Calculated properties

compound & space group & system & method & remark & result \\
\hline
monoclinic Sn3Cd3S4Se2 & C2/m, No. 12 & - & DFT (r2SCAN) & - & energy of formation -0.53 eV/atom \\
Ga8Se5S3 & P3m1 & at 1 GPa & HSE06+D3 & - & lattice constant a 3.672 Å; lattice constant c 31.41 Å; density 4.748 g/cm³; mean distance to the nearest neighbour 2.400 Å; shortest distance from Ga to its first shell of neighbours 2.350 Å; longest distance from Ga to its first shell of neighbours 2.446 Å \\
rhombohedral Pt2Se3 & R-3m, No. 166 & - & optB88-vdW & - & density of states within about 0.2 eV of the Fermi level 0.264 states/eV per atom \\
orthorhombic Mo3Ta & Immm, No. 71 & - & hybrid DFT (HSE06) & - & volume 16.0 Å³/atom \\
CsRb2CdF5 & Immm & -0.75% biaxial strain in the (100) plane & GLLB-SC & - & mean electron mass 0.70 m_e \\
trigonal V3TaTi2C4 & P-3m1, No. 164 & - & HISS & doubtful: the cell isn't fully relaxed & density of states within about 0.2 eV of the Fermi level 0.275 states/eV per atom; spin polarisation near the Fermi level 17.30 %; largest spin moment on one atom 1.339 μB \\
monoclinic Zr3Cd2O8 & C2/m, No. 12 & - & SevenNet-l3i5 (machine-learned potential) & - & energy of formation -2.56 eV/atom \\
trigonal ZrHf2Se4Te2 & P-3m1, No. 164 & (0001) plane strained biaxially by +0.5% & SCAN+rVV10 & - & calculated band gap 0.00 eV \\